Calculated properties

compound & symmetry & system & method & remark & result \\
\hline
rhombohedral Ti$_2$SiN & No. 166 & - & r2SCAN & - & density of states within about 0.4 eV of the Fermi level 0.696 states/eV per atom \\
monoclinic Bi$_2$Te$_2$Se & No. 11 & (010) surface, 10.8 Å slab & HSE06 & doubtful: the cell's symmetry or starting geometry may have kept it from a lower structure & surface energy 0.22 J/m² \\
SrCa4S5 & C2/m & (100) surface, 17.5 Å film & mTASK & - & ionization energy 4.26 eV \\
tetragonal SrRh$_4$Si$_3$ & No. 123 & neutral vacancy on the silicon sublattice (8-fold site), 32 atoms per supercell & r2SCAN & - & density of states within about 0.4 eV of the Fermi level 0.393 states/eV per atom \\
tetragonal ordered ScTe$_{0.5}$Se$_{0.5}$ & No. 123 & - & rMS-RPBEl & - & volume 23.4 Å³ per atom \\
Ca3YPt4 & I4/mmm & neutral Ca vacancy (8-fold site), 32-atom cell, from the pure elements & HSE06 & doubtful: it includes the strain energy of another functional's geometry & formation energy 3.15 eV \\
cubic FeCo$_2$Ga & No. 225 & tungsten incorporated on the gallium sublattice, on 1 of 8 sublattice sites & PBEsol & - & density of states within about 0.4 eV of the Fermi level 0.675 states/eV per atom; spin polarisation near the Fermi level -38.18 %; net spin moment of the cell 41.44 μB; largest spin moment on one atom 2.816 μB \\
rhombohedral Ti$_3$TaC$_2$N$_2$ & No. 166 & niobium incorporated on the tantalum sublattice, on 1 of 4 sublattice sites & MS-PBEl & doubtful: it includes the strain energy of another functional's geometry & substitution energy 0.08 eV \\
monoclinic MgSiPAs & No. 9 & (010) surface, 16.5 Å slab & LDA & - & electron affinity 4.47 eV \\
beta-Nb2C & P-31m & Ce substituting for Nb, 1 in 18 & optB86b-vdW & - & density of states within about 0.4 eV of the Fermi level 0.645 states/eV per atom \\
triclinic Cs$_2$Rb$_2$AgAu$_3$S$_2$Se$_2$ & No. 1 & - & HSE06 & - & formation energy -0.81 eV per atom \\
tetragonal Ti$_2$V$_2$Ir & No. 139 & (110) surface, 8.6 Å slab & PBEsol & - & work function 4.54 eV \\
orthorhombic V$_2$WSi$_6$ & No. 21 & neutral vacancy on the tungsten sublattice, 36-atom supercell, elemental reference states & r²SCAN+rVV10 & doubtful: it includes the strain energy of another functional's geometry & formation energy 3.05 eV \\
tetragonal BaMgBiH & No. 129 & (100) surface, 4.7 Å slab & PBEsol & - & ionization energy 3.20 eV \\
tetragonal Li$_4$Be$_2$SnGe & No. 115 & - & WC & doubtful: it includes the strain energy of another functional's geometry & energy of mixing from Li2BeSn and Li2BeGe in the F-43m structure 11.33 meV/atom \\
trigonal BaCaZn$_2$Ge$_2$ & No. 164 & neutral vacancy on the calcium sublattice, 24-atom supercell, elemental reference states & r2SCAN & - & formation energy 3.49 eV \\